Calculated properties

* U2ZrSe3S3 (P-62m): r²SCAN crystallographic density Dx 7.90 g/cm3, energy above the convex hull of competing phases 67 meV per atom, atomization energy per atom 5.32 eV atom⁻¹, total DOS at the Fermi energy 0.02 per eV per atom